DFT results

Crystal	System	Functional	d(Zr–Cl) of the new bond in the product [angstrom]
fluorinated monoclinic ZrO2(001), with 7.5 bridging F per nm²	etch step *ZrF2 + HCl(g) → *ZrF2-Cl + H (on 1 O) (HCl splitting its H-Cl bond), 1.07 nm² cell	r2SCAN+rVV10	2.46